{"compound": "amorphous InGaZnO4 (cooled at 270 K/ps)", "system": "O atom (bonded to 2 In, 1 Ga and 1 Zn; 3.37 Å from the defect) at interstitial H (charge -1; as a hydroxyl; nearest metals Zn at 2.3 Å, In at 2.5 Å, In at 2.6 Å, In at 2.7 Å and In at 2.9 Å)", "method": "r²SCAN", "remark": "such values missed their lab check; a learned potential made the glass; metals trap two of the electrons, and in HSE06 such forms are almost never as stable as charge +1", "¹⁷O NMR quadrupolar coupling parameter C_Q [MHz]": 2.13, "electric field gradient asymmetry parameter": 0.44}